We ran r²SCAN on r²SCAN+rVV10 geometries on a surface O atom (bonded to 3 Al, and to Mg of the adsorbate; 0.1 Å below the adsorbate-free surface's top heavy atom; one of 3 alike) beside intact adsorbed MgCp2 on bare α-Al2O3(0001) (coverage 0.73 per nm²) (remark: partly dissociated, with a bond stretched by over 18%) and found that its atoms-in-molecules (AIM) charge on O in the ground state is -1.68 e, its net Bader charge of the core-ionized oxygen atom, core-hole charge included is -0.96 e and its range of initial-state O 1s core-level shifts among like atoms (max − min) is 0.06 eV.

We ran r²SCAN on r²SCAN+rVV10 geometries on a surface O atom (bonded to Si, and to C of the adsorbate; 1.2 Å below the adsorbate-free surface's top heavy atom) beside reacted benzaldehyde (inserted into a surface Si-O bond) on dried amorphous SiO2, with strained, exposed Si and 1.4 free OH per nm² (coverage 0.69 per nm²) (remark: one small patch, and a learned potential made the glass; the surface is metastable, as it has a lower form; other products may be lower) and found that its atoms-in-molecules (AIM) charge on O in the ground state is -1.39 e and its net Bader charge of the core-ionized oxygen atom, core-hole charge included is -0.80 e.

When a surface O atom (bonded to H and Ga, and to Hf of the adsorbate; 0.7 Å below the adsorbate-free surface's top heavy atom) beside intact adsorbed HfCl4 on a-InGaZnO4 (6.9 OH/nm²) (coverage 0.86 per nm²) is calculated with r²SCAN on r²SCAN+rVV10 geometries (remark: one small patch, and a learned potential made the glass; the surface is metastable, as it has a lower form; a bond of the surface opens), the atoms-in-molecules (AIM) charge on O in the ground state is -1.35 e and the net Bader charge of the core-ionized oxygen atom, core-hole charge included is -0.84 e.

When a N dopant on an O site in m-HfO2 (charge -1, on the O site with 4 Hf at 2.14 to 2.25 Å, atom: O with 3 Hf at 2.02 to 2.15 Å and 1 N at 2.57 Å, 2.6 Å from the defect) is calculated with r²SCAN, the QTAIM atomic charge of O in the ground state is -1.29 e and the defect-induced change in the Bader charge on oxygen is 0.00 e.

We ran r²SCAN on a defect pair of a Cu dopant on a Zn site and a native Zn interstitial in ZnO (charge +1, atom: O with 1 Cu at 1.84 Å and 4 Zn at 2.03 to 2.24 Å, 1.8 Å from the defect) and found that its QTAIM atomic charge of O in the ground state is -1.22 e and its defect-induced change in the Bader charge on oxygen is 0.05 e.

We ran r²SCAN on r²SCAN+rVV10 geometries on an O atom (in C6H18N3O3Zr; bonded to 2 O) of the adsorbed product of the step O-Zr(NMe2)3* + O3 → O-Zr(NMe2)2(NMeCH2-OOOH)* (earlier: Zr(NMe2)4 binds at O-H and loses NMe2 as HNMe2) on surface-hydroxylated m-ZrO2(-111) (4.5 OH_br/nm²) (coverage 0.75 per nm²) (remark: the product may have lower forms) and found that its atoms-in-molecules (AIM) charge on O in the ground state is -0.06 e.